Relaxed structures from a DFT study of a free-standing (001) film of 6 cation layers cut from polar orthorhombic (Pca21) Hf0.5Zr0.5O2; polar axis c, Hf and Zr in alternate planes, with 2 H2O taken up on each face per 26 Å² cell, faces named by its polarization as cut

They can include metastable forms, forms that only their symmetry keeps from distorting, and reference structures, such as a clean host or a free molecule. Many lattices were held, and may come from another functional. Learned potentials proposed many of the starting structures, and made any amorphous part.

A film (8 H, 6 Hf, 28 O and 6 Zr atoms), relaxed in r2SCAN+rVV10:
48
Lattice="5.0381 0 0 -0.0016 5.2489 0 0 0 31.2" pbc="T T F"
H 2.642 2.489 7.015
H 2.338 5.172 6.981
O 2.303 0.728 7.515
O 2.738 3.339 7.476
H 3.743 1.062 7.764
H 1.333 3.699 7.766
O 4.574 1.479 8.182
O 0.502 4.111 8.2
Hf 1.09 0.653 9.195
Zr 3.945 3.285 9.166
O 2.484 1.938 10.1
O 2.549 4.582 10.112
O 0.023 2.086 10.59
O 5.004 4.728 10.595
Hf 3.589 0.738 11.506
Zr 1.446 3.359 11.509
O 2.935 2.457 12.558
O 2.133 5.085 12.587
O 4.656 0.723 13.257
O 0.412 3.352 13.282
Zr 3.974 2.44 14.334
Hf 1.061 5.063 14.34
O 2.488 1.084 15.238
O 2.541 3.728 15.245
O 0.025 1.201 15.744
O 5.006 3.844 15.748
Hf 3.579 5.115 16.642
Zr 1.46 2.488 16.657
O 2.929 1.567 17.715
O 2.14 4.206 17.737
O 0.4 2.478 18.42
O 4.672 5.09 18.384
Zr 3.992 1.507 19.485
Hf 1.067 4.154 19.488
O 2.548 2.874 20.338
O 2.506 0.231 20.415
O 5.026 0.189 20.899
O 0.033 2.84 20.916
Zr 1.492 1.549 21.817
Hf 3.586 4.102 21.795
O 2.911 2.466 22.825
O 2.119 5.07 22.894
H 4.196 1.88 23.332
H 1.369 4.577 23.321
O 0.094 1.523 23.532
O 4.827 4.264 23.485
H 4.978 0.561 23.769
H 4.594 3.69 24.219

A film (8 H, 6 Hf, 28 O and 6 Zr atoms), relaxed in r2SCAN+rVV10:
48
Lattice="5.0381 0 0 -0.0016 5.2489 0 0 0 31.2" pbc="T T F"
H 2.472 1.063 6.984
H 4.932 1.081 7.287
H 1.344 2.796 7.73
O 2.909 0.791 7.795
H 3.954 4.721 7.839
O 2.07 3.419 7.932
O 0.344 1.419 8.07
O 4.652 4.092 8.127
Zr 3.67 2.438 9.099
Hf 1.319 5.009 9.114
O 2.284 1.255 10.247
O 2.749 3.92 10.304
O 4.741 1.835 10.688
O 0.279 4.467 10.727
Hf 3.667 0.184 11.645
Zr 1.353 2.801 11.66
O 2.647 1.678 12.775
O 2.416 4.314 12.815
O 4.901 0.579 13.226
O 0.16 3.208 13.253
Zr 3.857 2.142 14.359
Hf 1.169 4.765 14.369
O 2.257 3.111 15.329
O 2.736 0.484 15.373
O 0.161 1.109 15.725
O 4.854 3.75 15.731
Zr 1.168 2.489 16.908
Hf 3.894 5.128 16.924
O 2.514 1.273 17.97
O 2.556 3.914 17.952
O 5.012 1.027 18.305
O 0.062 3.668 18.297
Zr 3.651 2.472 19.326
Hf 1.411 5.09 19.318
O 2.659 0.952 20.484
O 2.371 3.583 20.462
O 4.89 2.113 20.937
O 0.145 4.746 20.91
Hf 3.903 0.573 22.066
Zr 1.157 3.193 22.066
O 2.854 2.267 22.966
O 2.223 4.902 22.967
H 1.598 0.359 23.237
H 3.472 2.982 23.237
O 0.346 1.483 23.367
O 4.695 4.131 23.351
H 0.053 1.822 24.216
H 4.974 4.473 24.203

A film (8 H, 6 Hf, 28 O and 6 Zr atoms), relaxed in r2SCAN+rVV10:
48
Lattice="5.0381 0 0 -0.0016 5.2489 0 0 0 31.4" pbc="T T F"
H 2.436 0.121 7.024
H 2.54 2.773 7.012
O 2.152 0.468 7.872
O 2.841 3.116 7.856
H 0.916 1.628 8.009
H 4.106 4.248 8.009
O 0.303 2.345 8.28
O 4.727 4.955 8.283
Zr 3.636 1.411 9.165
Hf 1.377 4.032 9.166
O 2.318 2.472 10.287
O 2.679 5.087 10.311
O 4.847 1.091 10.797
O 0.149 3.72 10.781
Zr 1.08 2.196 11.933
Hf 3.945 4.822 11.937
O 2.51 0.948 12.9
O 2.529 3.591 12.891
O 0.009 0.772 13.331
O 5.031 3.417 13.327
Zr 3.587 2.17 14.286
Hf 1.445 4.794 14.279
O 2.764 0.563 15.425
O 2.239 3.193 15.4
O 0.243 4.664 15.949
O 4.761 2.036 15.975
Hf 3.969 0.435 17.095
Zr 1.067 3.061 17.091
O 2.512 1.807 18.048
O 2.53 4.456 18.037
O 0.015 1.64 18.484
O 5.031 4.29 18.48
Hf 1.442 0.413 19.442
Zr 3.594 3.036 19.428
O 2.695 1.497 20.611
O 2.315 4.123 20.564
O 0.208 0.18 21.092
O 4.84 2.81 21.052
Hf 3.971 1.271 22.22
Zr 1.12 3.83 22.211
O 2.237 0.306 23.144
O 2.871 2.926 23.094
H 3.542 3.575 23.385
O 0.387 2.2 23.464
O 4.678 4.847 23.535
H 1.146 1.581 23.551
H 2.632 5.209 23.952
H 0.009 5.089 24.388

A film (8 H, 6 Hf, 28 O and 6 Zr atoms), relaxed in r2SCAN+rVV10:
48
Lattice="5.0381 0 0 -0.0016 5.2489 0 0 0 31.2" pbc="T T F"
H 2.571 3.71 6.989
H 0.098 3.719 7.241
H 3.688 0.16 7.731
H 1.081 2.083 7.85
O 2.112 3.427 7.784
O 2.951 0.772 7.931
O 4.704 4.056 8.033
O 0.398 1.449 8.159
Zr 3.712 2.381 9.127
Hf 1.365 5.038 9.079
O 2.711 3.882 10.249
O 2.258 1.25 10.304
O 0.228 4.452 10.64
O 4.698 1.828 10.76
Hf 3.655 0.16 11.648
Zr 1.343 2.793 11.652
O 2.606 1.653 12.798
O 2.39 4.294 12.794
O 4.876 0.567 13.225
O 0.131 3.213 13.239
Zr 3.838 2.138 14.35
Hf 1.156 4.765 14.364
O 2.243 3.111 15.321
O 2.72 0.478 15.373
O 0.147 1.112 15.718
O 4.844 3.756 15.725
Zr 1.155 2.493 16.901
Hf 3.885 5.131 16.921
O 2.543 3.919 17.946
O 2.503 1.279 17.966
O 5.001 1.035 18.299
O 0.049 3.675 18.291
Zr 3.637 2.479 19.321
Hf 1.398 5.097 19.312
O 2.645 0.96 20.48
O 2.358 3.591 20.457
O 4.877 2.121 20.932
O 0.131 4.755 20.904
Hf 3.89 0.582 22.061
Zr 1.143 3.201 22.061
O 2.84 2.276 22.961
O 2.21 4.912 22.96
H 1.585 0.368 23.232
H 3.457 2.991 23.232
O 4.682 4.14 23.346
O 0.332 1.491 23.363
H 0.037 1.833 24.211
H 4.962 4.484 24.197
